DFT results

formula & space group & theory & ΔH$_{f}$ [eV atom⁻¹] \\
\hline
trigonal Br3 Na1 Se3 Zr2 & #157 & r²SCAN+rVV10 & -1.55 \\
rhombohedral In3 O6 Sc1 & #146 & HSE06 & -2.12 \\
tetragonal Ga1 Mg1 Pt2 & #123 & r2SCAN & -0.77 \\
triclinic O40 S1 Si9 Zn19 & #1 & r2SCAN & -2.15 \\